Compound  Case  Theory  Remark  Result
corundum (Al<sub>2</sub>O<sub>3</sub>)  substitutional C impurity at the Al site, charge +2, spin 1/2, about C1 symmetry, nucleus: O with 3 Al at 1.86 to 2.02 Å, with the most spin  DFT-HSE06  -  atomic p spin population ρ<sub>p</sub> (PAW sphere) 0.627 electrons
InGaZnO<sub>4</sub> (amorphous, low density, 5.24 g/cm³)  O atom (bonded to 1 Ga and 3 Zn; 4.00 Å from the defect) at interstitial H (charge -1; as H on metal; nearest metals Ga at 1.6 Å, Ga at 1.8 Å, Ga at 2.6 Å, Zn at 2.7 Å and Zn at 3.4 Å)  LAK on r2SCAN geometries  such values missed their lab check; a learned potential made the glass; usually not the lowest form at this charge  ¹⁷O QCC (C_Q) 2.28 MHz
reaction MoCp(CO)2(NO)* + O* → Mo(CO)2(NO)* + cyclo[CH(O)CHCHCHCH]* on Mo(110)  -  r2SCAN+rVV10//rev-vdW-DF2  the same calculation in rev-vdW-DF2 missed its lab check; the path may rise further; only an estimate, as no saddle converged  activation barrier with respect to the separately adsorbed reactants 5.23 eV
clean (0001) surface of ruthenium  reaction C6H6N* + H2O → aniline + OH* at a full inhibitor layer of aniline (bound by aniline → C6H6N* + ½ H2; 1.9 per nm²), 1.57 nm² surface unit cell, gas-phase pressure of 10 Pa  transition-state theory on r2SCAN+rVV10  this method missed its lab check on layers' densities and losses  250 °C desorption rate constant of the gaseous product, as log10(k/s⁻¹) -10.4; decadic logarithm of the reaction probability per incident molecule at 250 °C -18.2